Task: estimate the ωB97M-V//r²SCAN+rVV10 with a CCSD(T) cluster correction result for the reaction PH3(g) + H* → PH2* + H2(g) (exchange with a surface group; the two bonds swap partners) at a surface Si atom on hydrogen-terminated Si(001)-2×1 surface, in-plane strain +1.5% (positive = tensile) (2.44 nm² surface cell) (remark: not checked against measurements).
Answer: Ea (relative to the adsorbed state) 2.59 eV, transition-state energy relative to the separated reactants 2.29 eV, reverse barrier height with respect to the products in their adsorbed state 2.57 eV and overall reaction barrier, maximum energy rise from any state to a subsequent state, including product desorption 2.59 eV

Task: estimate the HSE06 ΔSCF on r²SCAN+rVV10 geometries result for a surface O atom (bonded to 5 Al; 2.1 Å below the adsorbate-free surface's top heavy atom; one of 3 alike) beside reacted SiCl4 (split into Cl3Si (on Al and O) and Cl (on Al)) on bare α-Al2O3 (0001) substrate (θ = 0.73 nm⁻²) (remark: its lab check passed, but had no case like this; other products may be lower).
Answer: oxygen 1s ionisation energy referred to the adsorbate-free surface's vacuum level after calibration against a single measured line 535.84 eV and oxygen 1s core-electron binding energy shift (ΔCEBE) from the same level in the substrate 0.60 eV

Task: estimate the HSE06 on r²SCAN geometries result for an In atom (bonded to 5 O; 2.85 Å from the defect) at interstitial H (charge -1; as a hydroxyl; nearest metals Zn at 2.4 Å, Zn at 2.5 Å, In at 2.6 Å, In at 2.8 Å and In at 3.0 Å) in amorphous In-Ga-Zn oxide (In:Ga:Zn = 2:1:1) (remark: such values missed their lab check, which had only other elements; a learned potential made the glass; metals trap two of the electrons, and in HSE06 such forms are almost never as stable as charge +1).
Answer: indium-115 quadrupolar coupling C_Q 126 MHz

Q: What does r²SCAN-D4//ωB97X-D3(BJ) give for gas-phase NbCl5(OH2) fragmenting into NbCl4(OH2) and atomic chlorine (remark: not checked against measurements)?
A: The bond dissociation energy (BDE) at 0 K is 3.13 eV.

Task: estimate the r²SCAN+rVV10//PBE0-D3(BJ) result for the gas-phase reaction Sc(acac)3 → Sc(CH3C(O)CHC(CH2)O)(acac) + Hacac (Hacac: acetylacetone (enol), acac: acetylacetonate) (remark: not checked against measurements).
Answer: enthalpy of reaction at 298 K 284.8 kJ/mol

Task: estimate the rev-vdW-DF2 result for the reaction star-C4* → CCC* + C* on Ir(111) (star-C4: three bare carbon atoms around a fourth) (remark: this method missed its lab check).
Answer: Ea from the adsorbed reactant 0.74 eV

Q: What does DFT-LDA give for Hf0.5Zr0.5O2 in the polar orthorhombic Pca2_1 structure with La replacing 3.12% and Sc replacing 3.12% of the cations, charge-balanced by vacancies on 1.56% of the O sites (0 GPa, one Hf15Zr15LaScO63 quasirandom supercell, spatially uniform +P to −P switching, tetragonal pathway) (remark: not checked against measurements; the tetragonal structure is distorted)?
A: The polarization reversal barrier is 51.6 meV per formula unit, the E_reversed − E_initial (dopants fixed in place) is 25.2 meV per formula unit and the half the switched polarization along c is 50.9 μC/cm².

Q: What does DFT (PBEsol) give for the polar Pca2₁ phase of HfO2 with 3.12 cat.% Mg and compensating vacancies on 1.56% of O sites ((001) film, in-plane biaxial strain +1%, a single quasi-random Hf31MgO63 configuration, best (lowest) unconstrained path found for reversing P in 32 f.u.) (remark: not checked against measurements; the path passes a structure below both polar states)?
A: The polarization reversal barrier is 31.5 meV per formula unit.

Task: estimate the DFT (PBEsol) result for an isolated Ru adatom on 2 ML of pseudomorphic Co on Cu(100) (remark: the added element's arrangement is assumed).
Answer: nearest-neighbor Co distance at the saddle point of the minimum-barrier hop 2.23 Å, Δz from the clean surface's topmost atom, at the saddle point of the hop with the lowest activation energy 1.70 Å, net Bader charge at the saddle point of the lowest-energy hopping path -0.11 e and Hirshfeld spin moment (absolute value) of the diffusing adatom at the top of the lowest hopping barrier 1.93 Bohr magnetons

Q: What does DFT (PBEsol) give for Ce-alloyed polar Pca2₁ ZrO2 with Ce on 6.25% of cation sites ((001)-oriented film, ε = -1% (biaxial), one Zr30Ce2O64 special quasirandom structure, monodomain, x1 along the long cell axis, x3 along P referenced to fluorite) (remark: not checked against measurements)?
A: The elastic tensor component C11 is 388 GPa, the elastic tensor component C22 is 376 GPa, the elastic tensor component C33 is 376 GPa, the elastic tensor component C23 is 137 GPa, the elastic tensor component C13 is 128 GPa and the elastic tensor component C12 is 169 GPa.

Q: What does DFT (PBEsol) give for zinc blende ZnO with Ti on 2.08% of the cation sites and compensating vacancies on 2.08% of the cation sites (stress-free, one quasi-random Zn46TiO48 cell) (remark: not checked against measurements)?
A: The lattice parameter a is 4.551 Å.

Task: estimate the r²SCAN+SOC result for Ta3B4 in Immm, #71 (r²SCAN geometry, a < b < c setting).
Answer: areal ballistic conductance for transport normal to the (001) plane 0.581 ×10¹⁵ S/m², areal ballistic conductance for transport normal to the (100) plane 0.751 ×10¹⁵ S/m², areal ballistic conductance for transport normal to the (010) plane 0.676 ×10¹⁵ S/m², areal ballistic conductance for transport normal to the (110) plane 0.683 ×10¹⁵ S/m², areal ballistic conductance for transport normal to the (101) plane 0.745 ×10¹⁵ S/m² and areal ballistic conductance for transport normal to the (011) plane 0.671 ×10¹⁵ S/m²

Q: What does harmonic transition-state theory on optB88-vdW//rev-vdW-DF2 give for loss of one O atom from adsorbed MoOBr4 to the surface, forming MoBr4* and O*, on Si-terminated Mo3Si(110) (remark: the same calculation in rev-vdW-DF2 missed its lab check on barriers)?
A: The log10 kf(200 °C) in s⁻¹ is 7.8, the log10 kf(300 °C) in s⁻¹ is 8.7, the log10 kf(400 °C) in s⁻¹ is 9.3, the log10 of the backward rate constant in site⁻¹ s⁻¹ at 300 °C and unit coverages is 6.5 and the log₁₀ of the surface reaction probability per collision from the gas phase at 300 °C is 0.0.

Q: What does DFT (PBEsol) give for HfO2 in the polar orthorhombic Pca2_1 structure with La replacing 3.12% and Al replacing 3.12% of the cations, charge-balanced by vacancies on 1.56% of the O sites (at zero stress, single quasirandom Hf30LaAlO63 supercell without domain walls, tensor axes: 1 long axis, 3 along P (P = 0 in fluorite)) (remark: not checked against measurements)?
A: The elastic tensor component C11 is 358 GPa, the elastic tensor component C22 is 352 GPa, the elastic tensor component C33 is 349 GPa, the elastic tensor component C23 is 112 GPa, the elastic tensor component C13 is 103 GPa and the elastic tensor component C12 is 135 GPa.

Task: estimate the B3LYP-D4/C-PCM result for the intermediate in the aqueous cleavage of the Si-F bond of Si(OH)3-F by water (helped by HF) (3 further explicit waters, etchant at 1 mol/L, associative path; at this point: adduct).
Answer: Si–F_LG distance (LG: leaving group) 1.708 Å

Q: What does RPBE//r²SCAN+rVV10 give for the reaction H(surface) + HF(g) → F(surface) + H2(g) on 4H-SiC(0001), with one H on each top Si atom, after replacing 6.1 H per nm² by F (0.98 nm² surface cell) (remark: r2SCAN+rVV10 missed its lab check on metals; on the hexagonally stacked one of this polytype's two terraces)?
A: The average ΔE of reaction over the coverage range from zero to the present coverage is -1.09 eV and the mean differential reaction energy over the coverage step from 3.1 per nm² to this coverage is -1.07 eV.

Q: What does transition-state theory on rev-vdW-DF2//r²SCAN+rVV10 give for the reaction O-H* + Ru(EtCp)2 → O-Ru(EtCp)* + EtCpH (Ru(EtCp)2 = bis(ethylcyclopentadienyl)ruthenium) at a full inhibitor layer of trimethoxy(propyl)silane (bound by Si(nPr)(OMe)3 + H* → SiC5H13O2* + CH4O; 1.6 per nm²), less one molecule per cell, on amorphous Ta2O5 with 4.7 OH per 100 Å² of surface (in-plane cell area 1.27 nm², pressure of the gas 10 Pa) (remark: not checked against measurements; from a constrained structure, not a true saddle; one patch of a glass that a learned potential made; the slab has a lower form; with estimated vibrations)?
A: The kB T² d ln k/dT for the reaction from the adsorbed state at 250 °C is 0.93 eV, the lg(k/s⁻¹) for the reaction starting from the adsorbed state, 250 °C is 3.1, the log10 of the reverse rate constant in s⁻¹ at 250 °C is 10.7 and the log10 of the site-normalised forward rate (s⁻¹) at 250 °C, reverse step neglected is -2.3.

Q: What does HSE06 hybrid DFT give for wurtzite Zn0.67Mg0.33O doped with Na on 4.17% of cation sites and charge-compensated by vacancies on 2.08% of the O sites (relaxed lattice parameters and positions (zero stress), one Zn30Mg16Na2O47 SQS, no configurational averaging) (remark: this method missed its lab check)?
A: The computed bandgap (counting any defect levels) is 3.1 eV.

Task: estimate the r2SCAN meta-GGA result for the recoil ejection of SiF2 from the surface of α-quartz SiO2(0001) with 9.7 geminal silanols per nm², then modified (OH replaced by F: 6.3 per nm²) (entire SiF2 fragment knocked perpendicularly away from the surface, initially held by 2 Si–O bonds with its Si atom 1.28 Å lower than the highest atom, lateral cell area 1.44 nm², 0 K) (remark: not checked against measurements).
Answer: ΔE for removal of neutral SiF2 to infinity (all atoms frozen) 10.50 eV

Q: What does LAK on r²SCAN geometries give for a Zn atom (bonded to 4 O; 1.99 Å from the defect) at an O vacancy (charge 0; the missing O was bonded to 1 In, 1 Ga and 2 Zn; nearest metals Ga at 1.7 Å, In at 1.9 Å, Zn at 2.0 Å, Zn at 2.6 Å and Ga at 2.8 Å) in amorphous In-Ga-Zn oxide (In:Ga:Zn = 2:1:3) (remark: such values missed their lab check; a learned potential made the glass; it may ionize in a larger cell)?
A: The ⁶⁷Zn NQCC (C_Q) is 28.9 MHz.

Task: estimate the r²SCAN ΔSCF on HSE06 geometries result for an O atom (bonded to 4 Al at 1.75 to 2.28 Å; 2.1 Å from the defect's centre; 5.5 Å into the amorphous Al2O3 from the interface) at an O vacancy (charge +2; 4.4 Å into the amorphous Al2O3 from the interface) in a stack of a-Al2O3 on a-SiO2 (remark: atoms' shifts narrowly missed their lab check; one small model of the interface; includes a wider rearrangement of the stack; not converged with the cell's size).
Answer: O 1s BE shift (reference: mean peak position inside the amorphous Al2O3, defect absent) 0.89 eV

Q: What does PBEsol + non-self-consistent spin-orbit coupling on rescaled r²SCAN geometries give for a free-standing 0.43 nm thick (111) film of RuAl in Pm-3m, #221 (conduction along [10-1] at 300 K, 5 layers of atoms, each face ending in aluminum) (remark: not checked against measurements; functionals differ widely on its moments)?
A: The G_ball/W (ΔEF = -0.2 eV) is 4.31 G₀/nm, the G_ball/W (ΔEF = -0.1 eV) is 4.28 G₀/nm, the G_ball/W (ΔEF = +0.1 eV) is 5.17 G₀/nm and the G_ball/W (ΔEF = +0.2 eV) is 5.64 G₀/nm.

Task: estimate the r²SCAN-D4//ωB97X-D3(BJ) result for gaseous Ta(NtBu)(NEtMe) (name: (tert-butylimido)(ethylmethylamido)tantalum) (remark: not checked against measurements).
Answer: ionization energy without geometry relaxation 5.84 eV, adiabatic ionization potential with rearrangement of the cation 5.55 eV, vertical electron affinity (VEA) 0.44 eV, adiabatic electron affinity (AEA) 0.64 eV and vertical detachment energy (VDE) of the anion 1.02 eV

Task: estimate the RPBE//rev-vdW-DF2 result for CHC(O)O(ads) on Ru(10-15) (remark: the same calculation in rev-vdW-DF2 missed its lab check).
Answer: ΔEf (vs. CH4(g), H2O(g), H2(g)) 3.28 eV

Task: estimate the RPBE//rev-vdW-DF2 result for the reaction SiOH* → OH* + Si* on Mo(111) (remark: not checked against measurements).
Answer: reaction energy with each species adsorbed separately -0.46 eV

Q: What does RPBE on rescaled rev-vdW-DF2 geometries give for Si-terminated TaSi2(10-12) with one Ta atom 1.2 Å below the surface replaced by Ag (Ag moves off-site on relaxation) (remark: the same calculation in rev-vdW-DF2 missed its lab check on pure metals)?
A: The E_f(Ag_Ta) with respect to solid Ag and Ta is 1.79 eV and the E_segr from a like site at 4.2 Å depth to this site (negative if exothermic) is -1.91 eV.

Q: What does rev-vdW-DF2 give for the dissociation of adsorbed HCN into adsorbed CN and H on the Co/Si-terminated CoSi(100) surface (remark: not checked against measurements)?
A: The reaction energy with each species adsorbed separately is 0.12 eV.

Task: estimate the r²SCAN+rVV10 result for a Cl atom (in Cl5Si2; bonded to Si; one of 5 alike) of the adsorbed product of the step O-H* + Si2Cl6 → O-Si(SiCl3)Cl2* + HCl (SiCl3 = trichlorosilyl) on a-InGaZnO4 functionalized with OH at 6.9 groups/nm² (θ = 0.86 nm⁻²) (remark: one small patch, and a learned potential made the glass; the surface is metastable, as it has a lower form; the product may have lower forms).
Answer: interatomic distance between bonded Cl and Si atoms 2.04 Å and vertical distance above the highest heavy atom of the adsorbate-free surface 1.7 Å

Q: What does DFT-LDA give for ZrO2:La (6.25 cat%) in the monoclinic P21/c phase with compensating V_O on 1.56% of sites (εxx = εyy = +3% referred to the polar phase's (001) plane, this phase's own lowest-energy orientation, one SQS realization, Zr30La2O63) (remark: not checked against measurements)?
A: The average clamped static dielectric constant is 20.6, the low-frequency clamped dielectric constant normal to the film, long and twofold axes in-plane is 22.9, the mean high-frequency relative permittivity is 5.23, the lowest principal static dielectric constant at constant strain is 17.6, the intermediate principal static κ at fixed strain is 21.2 and the highest principal static relative permittivity at constant strain is 23.0.

Q: What does harmonic transition-state theory on rev-vdW-DF2 give for the reaction Ti(N(CH3)2)(NH)* → Ti(HN(CH3)2)N* on N/Ti-terminated TiN(100) (remark: this method missed its lab check on barriers)?
A: The log10 kf(200 °C) in s⁻¹ is -7.6, the log10 kf(300 °C) in s⁻¹ is -3.9, the log10 kf(400 °C) in s⁻¹ is -1.3 and the common logarithm of the rate constant of the back reaction in s⁻¹ at 300 °C is 6.8.

Q: What does rev-vdW-DF2 give for an adlayer of ScCp on Sc/Si-terminated ScSi(010) (axes c < a < b) (surface cell area 1.6 nm²) (remark: not checked against measurements)?
A: The adsorbate formation energy averaged over the layer, 0.6 nm⁻², with chemical potentials set by Sc(s), CH4(g) and H2(g) is 4.54 eV, the adsorbate formation energy averaged over the layer, 2.5 nm⁻², with chemical potentials set by Sc(s), CH4(g) and H2(g) is 3.84 eV, the adsorbate formation energy averaged over the layer, 3.1 nm⁻², with chemical potentials set by Sc(s), CH4(g) and H2(g) is 3.81 eV, the adsorbate formation energy averaged over the layer, 3.8 nm⁻², with chemical potentials set by Sc(s), CH4(g) and H2(g) is 3.85 eV and the adsorbate formation energy averaged over the layer, 4.4 nm⁻², with chemical potentials set by Sc(s), CH4(g) and H2(g) is 3.98 eV.

Task: estimate the LAK on r²SCAN geometries result for an O atom (bonded to 3 In and 1 Ga; 3.72 Å from the defect) at interstitial H (charge +1; as a hydroxyl; nearest metals In at 2.4 Å, In at 2.8 Å, Zn at 2.8 Å, In at 2.8 Å and In at 2.9 Å) in amorphous In-Ga-Zn oxide (In:Ga:Zn = 3:1:1) (remark: such values missed their lab check; a learned potential made the glass).
Answer: ¹⁷O NMR quadrupolar coupling parameter C_Q -1.01 MHz